Calculated properties

| crystal | symmetry | system | method | remark | result |
|---|---|---|---|---|---|
| GdPt2Si2 | P4/nmm | (100) surface, 8.3 Å film | hybrid DFT (HSE06) | - | density of states within about 0.2 eV of the Fermi level 0.208 states/eV per atom; spin polarisation near the Fermi level 15.99 %; largest spin moment on one atom 7.112 μB |
| Cu5 Pt6 Sb1 | - | slab cut parallel to the (001) plane, ~12 Å thick, indexed on the ordered crystal's axes, outermost Cu replaced by Ag | DFT (r2SCAN) | - | density of states within about 0.2 eV of the Fermi level 0.424 states/eV per atom |
| Cr1 Nb3(110) surface | Fm3̄m, cubic | 6.7 Å thin film | DFT (PBEsol) | doubtful | density of states within about 0.2 eV of the Fermi level 1.300 states/eV per atom |
| Ag1 As2 Au1 Ba2 | P6̄m2, hexagonal | - | DFT-LDA | - | density of states within about 0.2 eV of the Fermi level 0.053 states/eV per atom |
| Ge6 Ta2 W1(001) surface | C222, orthorhombic | 20.1 Å thin film | rev-vdW-DF2 | - | density of states within about 0.2 eV of the Fermi level 0.486 states/eV per atom |
| Fe2 Mn1 Ni1 | I4/mmm, tetragonal | - | DFT (r2SCAN) | - | density of states within about 0.2 eV of the Fermi level 0.692 states/eV per atom; mean Fermi velocity 3.484 10⁵ m/s; spin polarisation near the Fermi level -43.04 %; largest spin moment on one atom 3.289 μB |
| Sn1 Zr3 | Cmcm, orthorhombic | - | DFT (r2SCAN) | - | density of states within about 0.2 eV of the Fermi level 0.806 states/eV per atom |
| MoCr | - | (010) film, about 11 Å thick ({110} on the underlying cubic axes), with V for the outermost Cr | DFT-LDA | - | density of states within about 0.2 eV of the Fermi level 0.894 states/eV per atom |
| Ti5Mo | P-1 | (110) surface, 10.5 Å film | hybrid DFT (HSE06) | - | density of states within about 0.2 eV of the Fermi level 0.863 states/eV per atom |
| Au1 La1 Si1(112̄0) surface | P6̄m2, hexagonal | 10.8 Å thin film | MS1 | - | density of states within about 0.2 eV of the Fermi level 0.629 states/eV per atom |
| Al3 Sc5(110) surface | P4/mmm, tetragonal | 11.0 Å thin film | hybrid DFT (HSE06) | - | density of states within about 0.2 eV of the Fermi level 0.709 states/eV per atom |
| Ga1 Sc1 Y1(100) surface | P4/nmm, tetragonal | 10.6 Å thin film | HSEsol | - | density of states within about 0.2 eV of the Fermi level 0.984 states/eV per atom |
| Ni1 Sn2(010) surface | Pnma, orthorhombic | 8.0 Å thin film | TM | - | density of states within about 0.2 eV of the Fermi level 0.568 states/eV per atom |
| AlSnS2 | R-3m | (11-20) surface, 6.9 Å film | DFT (r2SCAN) | - | density of states within about 0.2 eV of the Fermi level 0.191 states/eV per atom |
| full-Heusler TiPd₂Sn | - | - | hybrid DFT (HSE06) | - | density of states within about 0.2 eV of the Fermi level 0.426 states/eV per atom; mean Fermi velocity 4.823 10⁵ m/s |
| Ag1 Ca2 Mg3(101̄0) surface | P6₃/mmc, hexagonal | 15.8 Å thin film | DFT-LDA | - | density of states within about 0.2 eV of the Fermi level 0.749 states/eV per atom |